Calculated properties

compound & symmetry & system & functional & m_Sb at the TS [Bohr magnetons] & V$_{rel}$ (saddle point) [Å³] & shortest Sb-Ti interatomic distance at the saddle point [Å] & shortest Sb-Al interatomic distance at the saddle point [Å] \\
\hline
hexagonal AlTi$_2$C & #194 & vacancy-assisted Sb migration, on Al's site, paired with a vacancy of Al & r²SCAN & 0.03 & 4.4 & 2.87 & 2.98 \\